{"compound": "c-boron nitride", "system": "Co substitutional on B, charge 0, spin 1, about Cs symmetry, nucleus: B with 4 N at 1.53 to 1.58 Å, 2.6 Å from the atom with the most spin, mean of 2 alike", "method": "DD-PBE0 on HSE06 geometries", "isotropic ¹¹B hyperfine coupling a [MHz]": 1.59, "axial ¹¹B hyperfine coupling b (A∥ = a + 2b) [MHz]": 1.30, "net spin on the atom (in its Voronoi cell) [electrons]": 0.006}
{"compound": "Ru", "space_group": "P63/mmc", "system": "W-N pair (W on Ru's site and interstitial N), 96-site supercell, 4.56 Å apart, sharing 1 host neighbour, N beside 6 Ru", "method": "PBEsol on rescaled r²SCAN geometries", "remark": "not checked against measurements; may not be converged with the k-mesh", "binding energy (positive if they attract) [eV]": 0.007}
{"compound": "(La, N) co-substituted perovskite BaZrO₃ (1 La on Ba sites and 1 N on O sites per 8 formula units)", "system": "lowest arrangement found, stress-free, space group P1, pseudocubic axes a ≤ b ≤ c, single domain at 0 K and fixed strain", "method": "LDA", "remark": "the same calculation in r2SCAN+rVV10 missed its lab check; a very soft mode makes the permittivity uncertain along one axis; functionals disagree on whether it's polar; the cell is polar, so this may be a frozen ferroelectric's response", "mean static permittivity": 60.5, "static permittivity along a": 67.5, "static permittivity along b": 70.8, "static permittivity along c": 43.4}
{"compound": "CH3OH adsorbed on Mo(321) precovered with 6.3 I per nm²", "system": "1.11 nm² cell", "method": "rev-vdW-DF2", "remark": "this method missed its lab check on clean surfaces", "adsorption energy (negative if bound) [eV]": -0.70, "change in adsorption energy from the clean surface (positive if weaker) [eV]": 0.34}
{"compound": "the gas-phase insertion Ta(CH3)3Cl2 + SiHCl → Ta(SiHClCH3)(CH3)2Cl2", "method": "ωB97X-D3(BJ)", "reaction entropy at 298 K and 1 bar [J/(mol K)]": -167.9, "zero-point contribution to the reaction enthalpy [kJ/mol]": 14.0}
{"compound": "germanium", "space_group": "Fd-3m, no. 227", "system": "ordered P-for-Ge substitution (1 per 16 Ge sites), neutral Ge15P cell of symmetry F-43m, in shear on (111) along [11-2], other stresses relaxed", "method": "r2SCAN", "strain normal to the plane (at 21% shear strain) [%]": 0.7, "strain normal to the plane (at 24.5% shear strain) [%]": 0.6, "strain normal to the plane (at 28% shear strain) [%]": 0.5, "strain normal to the plane (at 31.5% shear strain) [%]": 0.2, "strain normal to the plane (at 35% shear strain) [%]": -0.1, "strain normal to the plane (at 38.5% shear strain) [%]": -0.4}
{"compound": "amorphous In-Zn oxide (In:Zn = 1:3)", "system": "Zn atom (bonded to 5 O at 2.03 to 2.12 Å), defect-free, quenched sample 5", "method": "LAK on r²SCAN geometries", "remark": "such values missed their lab check; a learned potential made the glass", "quadrupole coupling C_Q of ⁶⁷Zn [MHz]": 19.5}
{"compound": "diamond cubic Si", "space_group": "Fd-3m", "system": "Sn on Si's site next to interstitial C, net spin 0 μB at charge 0 and 1 μB at charge -1", "method": "DD-r²SCAN", "remark": "such barriers missed their lab check, and real ones can be far lower", "classical capture barrier from the configuration-coordinate curves (electron capture at charge 0) [eV]": 0.02, "Marcus capture barrier (electron capture at charge 0) [eV]": 0.01, "Marcus capture barrier (hole capture at charge -1) [eV]": 2.17}
{"compound": "reaction of [Ge(H₂O)₄]²⁺ with HPO₄²⁻ in water to give [Ge(H₂PO₄)(OH)(H₂O)] and 2 H₂O", "system": "ligand, in any protonation state: phosphate", "method": "r²SCAN-D4/SMD//B3LYP-D4 with no outer waters", "remark": "the same calculation in ωB97M-V/SMD missed its lab check; the method's mean absolute error on like measurements is 10.1 log units", "log10 of the binding constant at 25 °C": 32.2}
{"compound": "F-covered W(100) at a coverage of 10.0 F atoms/nm², starting from the clean surface", "system": "0.80 nm² cell", "method": "r²SCAN+rVV10", "remark": "r2SCAN+rVV10's magnetism here may be an artefact", "mean Bader charge before the modification (surface W bonded to 1 F of the added atoms) [e]": -0.11, "mean Bader charge after the modification (surface W bonded to 1 F of the added atoms) [e]": 0.64, "mean length of the intact back bonds to W before the modification (surface W bonded to 1 F of the added atoms) [Å]": 2.730, "mean length of the intact back bonds to W after the modification (surface W bonded to 1 F of the added atoms) [Å]": 2.994}
{"compound": "Si dangling bond (backed by three O) with added NH2 near the interface of SiO2 on Si0.75Ge0.25(001) strained to Si", "system": "3.6 Å into the amorphous SiO2 from interface 2", "method": "r2SCAN", "remark": "one site in one model; shallow levels aren't counted; a lower structure may be missing", "stable charge across the gap of Si0.75Ge0.25 [e]": 0.00}
{"compound": "amorphous phase of In-Ga-Zn-O with 2:1:1 cation stoichiometry", "system": "O atom (bonded to 4 In; 2.38 Å from the defect) at an O vacancy holding one H (charge +1; as H on metal; the missing O was bonded to 3 In; nearest metals In at 1.9 Å, In at 2.1 Å, In at 2.3 Å, In at 3.1 Å and Ga at 3.3 Å)", "method": "LAK on r²SCAN geometries", "remark": "such values missed their lab check; a learned potential made the glass", "quadrupole coupling C_Q of ¹⁷O [MHz]": -1.45}